Simulation summary

1. ThZn4 intermetallic (I4/mmm), (100) surface, film thickness 6.3 Å: DFT-HSE06 work function 3.94 eV
2. BaYPt2P2 (P-3m1): MACE-MPA-0 (machine-learned potential) shear modulus (Hill average) 40.31 GPa, Young's modulus (Hill average) 105.7 GPa, elastic constant C11 174.5 GPa, elastic constant C12 88.92 GPa, elastic constant C13 54.74 GPa, elastic constant C33 118.7 GPa
3. Sn6Si3Ge (R3m): DFT-HSE06 (remark: doubtful: it includes the strain energy of another functional's geometry) energy of mixing from Sn3Ge2 and Sn3Si2 in the R3m structure 6.581 meV/atom
4. WPt2Cu intermetallic (P4/mmm), (110) surface, film thickness 7.8 Å: DFT (LDA) density of states within about 0.2 eV of the Fermi level 0.707 states/eV per atom
5. tantalum gallium phosphide Ta4GaP (P4/mcc), Pb_Ga defect, 1/4 substitution: DFT-r2SCAN density of states within about 0.4 eV of the Fermi level 0.495 states/eV per atom
6. cadmium tin oxide Cd2SnO4 (C2/m): DFT (LDA) mean electron effective mass 0.23 electron masses [lab value: Cd2SnO4 (phase not stated): electron mass = 0.11 m_e (film, 4.7e+19 carriers per cm³, degenerate n-type, varies with carrier density)]
7. FeIr5 intermetallic (Cm), (010) surface, film thickness 8.1 Å: DFT-HSE06 (remark: doubtful: it includes the strain energy of another functional's geometry) surface energy 2.99 J/m²
8. Ga2AlN2P (P3m1), Sn_Ga defect (next to 4 N), 1/8 substitution: MACE-MPA-0 (machine-learned potential) substitution energy 1.59 eV
9. GeSb4Se7 (P-3m1), S_Se defect (site 1 of 4), 1/21 substitution: HSEsol calculated widest gap near the Fermi level 0.346 eV, calculated gap between filled and empty levels 0.346 eV
10. Li4V4Os4SnPb3 (P-43m): SOGGA transverse speed of sound in a polycrystal 1.811 km/s, elastic Debye temperature 247.5 K
11. La2Ni3PdAu3 (Cm): DFT-PBEsol (remark: doubtful: the cell and its end members may not have kept one structure) energy of mixing from La2Ni3Pd4 and La2Ni3Au4 in the Fmmm structure -9.413 meV/atom
12. Ag3GeS4 (Pmn21), neutral V_S defect (site 2 of 3), supercell size: 32 atoms: r2SCAN+D3(BJ)-ATM density of states within about 0.4 eV of the Fermi level 0.492 states/eV per atom
13. CrAl (Fd-3m), Fe substituting for Cr, 1 in 16: DFT-HSE06 (remark: doubtful: the moment doesn't fit the electron count, so bands are partly filled on this k-mesh) calculated gap between filled and empty levels 0.000 eV, net spin moment of the cell 2.5 μB, largest spin moment on one atom 3.509 μB
14. iron tantalum sulfide FeTa2S6 (C2/m): DFT (LDA) density of states within about 0.4 eV of the Fermi level 0.448 states/eV per atom, spin polarisation near the Fermi level -61.55 %, largest spin moment on one atom 2.168 μB
15. romarchite (SnO), free-standing 2D crystal, N = 3 layers: rev-vdW-DF2 ionization potential 4.54 eV [lab value: SnO (P4/nmm): ionisation energy = 4.65 eV (film, p-type, measured in air, photoelectron spectroscopy in air)]
16. TiCo intermetallic (Cmcm), (001) surface, film thickness 7.9 Å: vdW-DF3-opt1 work function 4.51 eV